First-principles data

1. Zn4Se3Te (P3m1): DFT (PBE) ΔHf -0.63 eV per atom
2. HfSnGe4Si2O16 (Cm), -2% biaxial strain in the (100) plane: PET-OMAD-S (machine-learned potential) volume 9.5 Å³/atom
3. Ti2Si2N4SO (Cm), -0.5% equibiaxial strain in (001): DFT (PBE) volume 13.3 Å³/atom
4. Ge2SbGaTe5 (P3m1), +1.6% equibiaxial strain in (0001): DFT (LDA) (remark: doubtful) electronic DOS in a window of about ±0.2 eV centered on the Fermi energy 0.238 states/eV per atom